Within r²SCAN with spin–orbit coupling, CuRbCsAs in P21/m, #11 is found to have a r2SCAN gap with the coupling of 1.04 eV. AsOF3 in P1, #1 was studied in r²SCAN with spin–orbit coupling, where its r2SCAN gap with the coupling equals 4.49 eV. Bi2TlCl7 in P-1, #2 was studied in r²SCAN with spin–orbit coupling, where its r2SCAN gap with the coupling equals 2.83 eV. Within r²SCAN with spin–orbit coupling, SrBr2·6H2O in P321, #150 is found to have a r2SCAN gap with the coupling of 4.69 eV.